Simulation summary

compound	system	theory	remark	result
ScSi on a CdS(0001) substrate	-	r2SCAN	-	energy per unit interface area -1.21 J/m2
F in an interstitial site at the interface between Er₃Si₅(112̄1) and the Si(001) substrate	1.69×10¹⁴ atoms/cm²	HSE06	a coarse k-mesh; a lone dopant may differ; an idealized interface; the same calculation in r2SCAN failed its lab check	electron Schottky barrier height shift, doped minus undoped 0.02 eV
interface between crystalline RuTa and amorphous HfO₂, with 4.5 O/nm² at the interface	-	r2SCAN	a learned potential made the glass; this method failed its lab check	effective gate work function φm,eff 4.388 eV
P21/c ZrO2(11-1) on Fm-3m K2PtCl6(100)	-	r2SCAN+rVV10	-	work of separation 0.48 J/m2; shortest interatomic distance across the interface 2.51 Å; interface dipole potential 2.02 eV
cubic AlAs(110)/tetragonal ZnSiAs₂(101) heterojunction	-	r2SCAN+rVV10 with HSE06 band edges	-	VBM of the film relative to the substrate -0.46 eV; CBM of the film relative to the substrate -0.17 eV
CaSi on a GaN(0001) substrate	-	r2SCAN with HSE06 band edges	this method failed its lab check	ΦBn 0.99 eV; ΦBp 2.16 eV
film of tetragonal Pd₄Se(001) on tetragonal BaO₂(001)	-	r2SCAN+rVV10	this method failed a lab check: work of separation	work of separation 1.01 J/m2
cubic In₂O₃(100)/cubic RbCaF₃(100) heterojunction	-	r2SCAN+rVV10 with HSE06 band edges	-	VBM of the film relative to the substrate 2.41 eV; CBM of the film relative to the substrate -3.70 eV